DFT results

Compound	Symmetry	Case	measured	Method	Remark	Result
Ti<sub>3</sub>Fe<sub>5</sub> intermetallic	Im-3m, cubic	(001) biaxial strain, ε = -2%	-	GGA-PBEsol	-	density 7.460 g/cm³; mean distance to the nearest neighbour 2.482 Å; shortest distance from Fe to its first shell of neighbours 2.482 Å; longest distance from Fe to its first shell of neighbours 2.482 Å; strain normal to the (001) plane 1.722 %
Si<sub>2</sub>N<sub>2</sub>O (disilicon dinitride oxide)	Imm2, orthorhombic	-	Si2N2O (sinoite, Cmc21): density = 2.84 g/cm³	GGA-PBEsol	-	density 2.749 g/cm³; mean distance to the nearest neighbour 1.671 Å; lattice constant a 2.900 Å; lattice constant b 8.854 Å; lattice constant c 4.713 Å; mean distance from the Si site to its 4 nearest neighbours 1.707 Å
TiMoCo<sub>4</sub> intermetallic	F-43m, cubic	-	-	GGA-PBE	-	density 8.701 g/cm³; mean distance to the nearest neighbour 2.469 Å; lattice constant a 6.617 Å; mean distance from the Mo site to its 16 nearest neighbours 2.775 Å
AgH<sub>4</sub>YO<sub>4</sub>	P2/m, monoclinic	-	-	PBE+D3(BJ)	-	density 4.146 g/cm³; mean distance to the nearest neighbour 1.253 Å; lattice constant a 4.720 Å; lattice constant b 3.598 Å; lattice constant c 6.247 Å; β of the conventional cell 91.56 °
CeTe	Fm-3m	+0.75% biaxial strain in the (001) plane	-	GGA-PBEsol	-	density 7.240 g/cm³; mean distance to the nearest neighbour 3.115 Å; shortest distance from Ce to its first shell of neighbours 3.115 Å; longest distance from Ce to its first shell of neighbours 3.139 Å; strain normal to the (001) plane -0.040 %
scandium gallium aluminum oxide (ScGa<sub>2</sub>AlO<sub>6</sub>)	R3, rhombohedral	-	-	GGA-PBEsol	-	density 5.181 g/cm³; mean distance to the nearest neighbour 1.922 Å; lattice constant a 5.021 Å; lattice constant c 13.54 Å; mean distance from the Sc site to its 6 nearest neighbours 2.113 Å
Rb<sub>4</sub>GeS<sub>4</sub>	P-43m, cubic	(001) biaxial strain, ε = -1.5%	-	GGA-PBEsol	-	density 3.260 g/cm³; mean distance to the nearest neighbour 2.686 Å; shortest distance from Ge to its first shell of neighbours 2.243 Å; longest distance from Ge to its first shell of neighbours 2.243 Å; strain normal to the (001) plane 0.825 %
GeO2	C2/c	-	GeO2 (amorphous, vitreous): density = 3.637 g/cm³ (298 K)	r²SCAN	-	density 3.772 g/cm³; mean distance to the nearest neighbour 1.733 Å; lattice constant a 9.238 Å; lattice constant b 4.921 Å; lattice constant c 8.926 Å; β of the conventional cell 114.8 °
cubic barium metastannate	Pm-3m, cubic	(110) biaxial strain, ε = +2.4%	unstrained BaSnO3 (cubic, Pm-3m): density = 7.24 g/cm³ (298 K)	GGA-PBE	-	density 6.708 g/cm³; mean distance to the nearest neighbour 2.269 Å; shortest distance from Sn to its first shell of neighbours 2.099 Å; longest distance from Sn to its first shell of neighbours 2.137 Å; strain normal to the (110) plane -1.329 %
cerium bismuth aluminum oxide (Ce<sub>2</sub>BiAlO<sub>6</sub>)	P4/mmm, tetragonal	-	-	GGA-PBEsol	-	density 7.518 g/cm³; mean distance to the nearest neighbour 2.113 Å; lattice constant a 5.692 Å; lattice constant c 4.173 Å; mean distance from the Bi site to its 6 nearest neighbours 2.155 Å
B2 VRu	Pm-3m	-1% biaxial strain in the (001) plane	-	DFT-LDA	-	density 9.887 g/cm³; mean distance to the nearest neighbour 2.550 Å; shortest distance from Ru to its first shell of neighbours 2.550 Å; longest distance from Ru to its first shell of neighbours 2.550 Å; strain normal to the (001) plane 1.373 %
BaAg<sub>4</sub>La intermetallic	F-43m, cubic	-	-	GGA-PBEsol	-	density 8.402 g/cm³; mean distance to the nearest neighbour 3.075 Å; lattice constant a 8.240 Å; mean distance from the Ag site to its 6 nearest neighbours 2.913 Å
KO<sub>4</sub>I	I4<sub>1</sub>/a, tetragonal	-	density = 3.62 g/cm³ (tetragonal, 298 K), a = 5.75, c = 12.63 Å (tetragonal)	GGA-PBE	-	density 3.425 g/cm³; mean distance to the nearest neighbour 1.978 Å; lattice constant a 5.864 Å; lattice constant c 12.97 Å; mean distance from the K site to its 8 nearest neighbours 2.893 Å
Sn3HfO8	C2/m	-	-	GGA-PBE	-	density 7.245 g/cm³; mean distance to the nearest neighbour 2.089 Å; lattice constant a 9.677 Å; lattice constant b 6.486 Å; lattice constant c 4.839 Å; β of the conventional cell 90.15 °
Mn<sub>3</sub>Pt intermetallic	Pm-3m, cubic	-	-	GGA-PBEsol	not the ground state	density 12.90 g/cm³; mean distance to the nearest neighbour 2.540 Å; lattice constant a 3.592 Å; mean distance from the Mn site to its 12 nearest neighbours 2.540 Å
Ge2BC2	I4/mmm	-	-	GGA-PBEsol	-	density 5.018 g/cm³; mean distance to the nearest neighbour 1.657 Å; lattice constant a 3.497 Å; lattice constant c 9.743 Å; mean distance from the Ge site to its 5 nearest neighbours 2.378 Å